First-principles data

With r²SCAN+rVV10, we obtain for Im-3m Fe(100) on Pm-3m KZnF3(100) (remark: this method failed a lab check: work of separation) a work of separation of 1.56 J/m². With DFT (r2SCAN), we obtain for RuB (P$\bar{6}$m2) a shear modulus of 193 GPa and a Young's modulus of 483 GPa.